Simulation summary

gas-phase reaction Sn(NH2)2(NMe2)2 → Sn(NH2)2(NMe2) + NMe2 by r²SCAN-D4//PBE0-D3(BJ) (remark: not checked against measurements) => bond dissociation enthalpy at 298 K 194.7 kJ/mol
gas-phase reaction CrCp2 → CrCp + Cp by PBE0-D3(BJ) (remark: not checked against measurements; a ground state's spin is unsure) => bond dissociation enthalpy at 298 K 365.6 kJ/mol, reaction entropy at 298 K and 1 bar 209 J/(mol K)
gas-phase reaction GaCl(NMe2)2 → GaCl(NMe2) + NMe2 by ωB97M(2)//PBE0-D3(BJ) (remark: not checked against measurements) => bond dissociation enthalpy at 298 K 312.7 kJ/mol
the gas-phase reaction ZrEt(NMe2)3 → Zr(NMe2)3 + Et by r²SCAN-D4//PBE0-D3(BJ) (remark: not checked against measurements) => bond dissociation enthalpy at 298 K 257.2 kJ/mol
gas-phase reaction SiBr4 → SiBr3 + Br by CCSD(T)//PBE0-D3(BJ) => bond dissociation enthalpy at 298 K 366.7 kJ/mol
the gas-phase reaction SiMe(OH)3 → SiMe(OH)2 + OH by ωB97M-V//PBE0-D3(BJ) (remark: not checked against measurements) => bond dissociation enthalpy at 298 K 570.9 kJ/mol, Gibbs energy of reaction at 298 K and 1 bar 523 kJ/mol, Gibbs energy of reaction at 500 K and 1 bar 490 kJ/mol, Gibbs energy of reaction at 700 K and 1 bar 457 kJ/mol
gas-phase reaction SiH3(NH2) → SiH3 + NH2 by ωB97M-V//PBE0-D3(BJ) (remark: not checked against measurements) => bond dissociation enthalpy at 298 K 433.3 kJ/mol, Gibbs energy of reaction at 298 K and 1 bar 389 kJ/mol, Gibbs energy of reaction at 500 K and 1 bar 359 kJ/mol, Gibbs energy of reaction at 700 K and 1 bar 330 kJ/mol
gas-phase reaction RhCp(cod) → RhCp + cod, cod: 1,5-cyclooctadiene by CCSD(T)//PBE0-D3(BJ) (remark: not checked against measurements) => bond dissociation enthalpy at 298 K 387.7 kJ/mol
gas-phase reaction CuCl(vtms) → CuCl + SiMe3(vinyl), vtms: vinyltrimethylsilane by r²SCAN-D4//PBE0-D3(BJ) (remark: this method missed its lab check) => bond dissociation enthalpy at 298 K 213.9 kJ/mol
gas-phase reaction Si(iPr)F3 → SiF3 + iPr by ωB97M(2)//PBE0-D3(BJ) => bond dissociation enthalpy at 298 K 397.2 kJ/mol
the gas-phase reaction W(CO)5(OH2) → W(CO)5 + H2O by r²SCAN-D4//PBE0-D3(BJ) (remark: this method missed its lab check) => bond dissociation enthalpy at 298 K 89.8 kJ/mol
gas-phase reaction Y(SH)3 → Y(SH)2 + SH by ωB97M-V//PBE0-D3(BJ) (remark: not checked against measurements) => bond dissociation enthalpy at 298 K 402.5 kJ/mol, Gibbs energy of reaction at 298 K and 1 bar 357 kJ/mol, Gibbs energy of reaction at 500 K and 1 bar 326 kJ/mol, Gibbs energy of reaction at 700 K and 1 bar 296 kJ/mol
gas-phase reaction Al(OMe)3 → Al(OMe)2 + OMe by CCSD(T)//PBE0-D3(BJ) (remark: not checked against measurements) => bond dissociation enthalpy at 298 K 481.7 kJ/mol
gas-phase reaction ZnCl(acac) → Zn(acac) + Cl, acac: acetylacetonato by r²SCAN-D4//PBE0-D3(BJ) => bond dissociation enthalpy at 298 K 444.9 kJ/mol
the gas-phase reaction TiCl3I → TiCl2I + Cl by PBE0-D3(BJ) => bond dissociation enthalpy at 298 K 369.7 kJ/mol, reaction entropy at 298 K and 1 bar 145 J/(mol K)
gas-phase reaction CuCp(PH3) → CuCp + PH3 by CCSD(T)//PBE0-D3(BJ) => bond dissociation enthalpy at 298 K 184.1 kJ/mol